optPBE-vdW run on manganese iron nickel arsenide (Mn8FeNi3As4) (space group P-43m, cubic) (remark: doubtful: it includes the strain energy of another functional's geometry) finished: energy of mixing from Mn2FeAs and Mn2NiAs in the F-43m structure = 2.615 meV/atom